DFT results

| formula | space group | case | method | remark | result |
|---|---|---|---|---|---|
| TiHfSi4 | No. 13 | - | r2SCAN+rVV10 | - | DOS within ~0.4 eV of EF 0.308 states/eV per atom |
| rocksalt CrC | - | Nb replacing Cr, 1/16 substitution | DFT-PBEsol | - | DOS within ~0.4 eV of EF 0.844 states/eV per atom; spin polarisation in the vicinity of the Fermi level 41.80 %; total magnetic moment per cell 19.66 Bohr magnetons; largest atomic spin magnetic moment 1.427 Bohr magnetons |
| Nb2CS2 | R-3m | - | r2SCAN+rVV10 | - | DOS within ~0.4 eV of EF 0.285 states/eV per atom |
| Ir2TaZrSi2 | No. 31 | - | PW91 | - | DOS within ~0.4 eV of EF 0.487 states/eV per atom |
| NbWS3Te | P3m1 | - | PBE+D3(BJ) | doubtful | DOS within ~0.4 eV of EF 0.486 states/eV per atom |
| MoW2Ge2Si4 | No. 44 | Bi replacing Si (next to 4 Ge, 1 Mo, 1 Si and 4 W), 1/12 substitution | DFT (LDA) | - | DOS within ~0.4 eV of EF 0.205 states/eV per atom |
| ZrHfNi4Si4 | No. 65 | - | DFT-PBEsol | - | DOS within ~0.4 eV of EF 0.545 states/eV per atom |
| Fe2P | No. 189 | Ni replacing Fe (15-fold site), with 16.7% nickel | DFT-PBEsol | - | DOS within ~0.4 eV of EF 0.815 states/eV per atom; spin polarisation in the vicinity of the Fermi level -42.83 %; total magnetic moment per cell 6.855 Bohr magnetons; largest atomic spin magnetic moment 2.049 Bohr magnetons |